Task: estimate the harmonic transition-state theory on RPBE//rev-vdW-DF2 result for BH3* → BH2* + H* on Ru(0001) already carrying 11.8 × 10¹⁴ F adatoms/cm² (surface cell area 1.02 nm²) (remark: the barrier may be too high, as the path starts above the reactants' lowest state).
Answer: log10 of the reverse rate constant in s⁻¹ at 300 °C, per site at unit coverages 1.4